Simulation summary

At the transition-state theory on HSE06-D3(BJ)//r2SCAN+rVV10 level, the etch step (*O)2SiF2 + CH2F2(g) → (*O)SiF3 + *OCH2F (CH2F2 breaking the Si-O back bond) on α-quartz SiO2(0001) with a geminal silanol density of 9.7 nm⁻² (simulation box with 1.44 nm² in-plane area) (remark: r2SCAN+rVV10 missed its lab check on barriers; a lower path may exist) shows a log10 of the rate of passage through the TS in s⁻¹ per free site from the gas-phase reactant at 1 Torr and 25 °C of -51.2, a log10 of the rate of passage through the TS in s⁻¹ per free site from the gas-phase reactant at 1 Torr and 250 °C of -28.9, a log10 of the rate of passage through the TS in s⁻¹ per free site from the gas-phase reactant at 1 Torr and 600 °C of -16.8, a common logarithm of the rate coefficient in s⁻¹ for crossing the barrier from the adsorbed state at 25 °C of -45.5, a common logarithm of the rate coefficient in s⁻¹ for crossing the barrier from the adsorbed state at 250 °C of -21.4 and a common logarithm of the rate coefficient in s⁻¹ for crossing the barrier from the adsorbed state at 600 °C of -8.5.